Computed values

compound	symmetry	method	result
monoclinic Ge2SiAs3	C2/m	r2SCAN+rVV10	Si–As nearest-neighbor distance 2.37 angstrom; Ge–Si nearest-neighbor distance 2.39 angstrom; Ge–As nearest-neighbor distance 2.44 angstrom; nearest-neighbour Ge–Ge distance 2.45 angstrom
monoclinic Cd5(BO3)3Cl	Cm	r2SCAN	main Raman peak position 54 1/cm; % of total integrated Raman intensity in the dominant peak 10; absolute Raman efficiency of the dominant peak 22 ×10⁻⁹ per cm per sr; total Raman scattering efficiency 220 ×10⁻⁹ per cm per sr; Tr(ε∞)/3 3.58
tetragonal Mg2HgZn2Se5	I-4m2	r2SCAN+rVV10	mean on-site force constant Φii of Mg 103 N/m; mean on-site force constant Φii of Hg 75 N/m; mean on-site force constant Φii of Zn 92 N/m; mean on-site force constant Φii of Se 124 N/m
La5Ru3Al2	I213	r2SCAN	La RMS displacement per axis at 0 K 0.040 angstrom; Ru RMS displacement per axis at 0 K 0.045 angstrom; Al RMS displacement per axis at 0 K 0.054 angstrom